First-principles data

DFT-HSE06 run on CsBr₃ (112̄0) surface (No. 166), film thickness 9.6 Å finished: theoretical band gap = 2.96 eV
DFT (LDA) run on KLiTlSb (112̄0) surface (No. 160), film thickness 9.4 Å (remark: doubtful: it includes the strain energy of another functional's geometry) finished: surface energy = 0.42 J/m2